First-principles data

Task: estimate the PBEsol on HSE06 geometries result for Mg on Hf's site next to Ti on Hf's site in monoclinic HfO2 (P21/c) (charge -1, spin 1/2, about C1 symmetry, nucleus: Hf with 7 O at 2.05 to 2.23 Å, 2.23 Å from the atom with the most spin) (remark: this charge is never the stable one).
Answer: spin density integrated over the atom's Voronoi cell -0.010 electrons